Computed values

α-Al2O3, nitrogen substituting for oxygen (N_O), total spin moment of 0 μB in the +3 charge state and 1 μB in the +2 charge state by HSE06 + one-dimensional multiphonon theory (remark: it has rearranged away from the named sites; a lower electronic state was found; from an extrapolated curve; other routes probably dominate; such values missed their lab check badly, and real capture can be far faster) → direct multiphonon-emission cross section for conduction-band electron capture at 300 K, q = +3 4.2e-15 cm², direct multiphonon-emission cross section for conduction-band electron capture at 150 K, q = +3 6.5e-15 cm², direct multiphonon-emission cross section for conduction-band electron capture at 450 K, q = +3 4.7e-15 cm², nonradiative electron capture coefficient at 300 K, direct multiphonon emission, for a center initially in charge state +3 7.9e-08 cm³/s, Eσ for electron capture near 300 K, initial charge state q = +3 0.00 eV